Computed values

According to PBE0-D3(BJ)//ωB97X-D3(BJ), the gas-phase dissociative electron attachment e⁻ + ZnMeBr → ZnMe⁻ + Br (remark: not checked against measurements) has a thermochemical onset at 0 K of 3.34 eV.
At the r2SCAN-D4//ωB97X-D3(BJ) level, the dipolar dissociation (DD) channel e⁻ + ClOF → O⁻ + [ClF]⁺ + e⁻ (gas phase) (remark: not checked against measurements) shows a thermochemical onset at 0 K of 12.95 eV.
According to CCSD(T)//ωB97X-D3(BJ), the gas-phase ion-pair formation e⁻ + Et2S → CH3CHSCH2CH3⁺ + H⁻ + e⁻ (parent molecule: diethyl sulfide) (remark: not checked against measurements) has a thermochemical onset at 0 K of 9.53 eV.
According to r2SCAN-D4//ωB97X-D3(BJ), the fragmentation of an isolated H3PO4 molecule into PO(OH)2⁻ and OH upon electron attachment (parent molecule: phosphoric acid) (remark: not checked against measurements) has a thermochemical onset at 0 K of 2.77 eV.